Simulation summary

| Compound | Space group | Method | Rigidity modulus [GPa] | Young's modulus E [GPa] |
|---|---|---|---|---|
| Pd<sub>2</sub>BaSbAs | No. 139 | DFT-r2SCAN | 37 | 97 |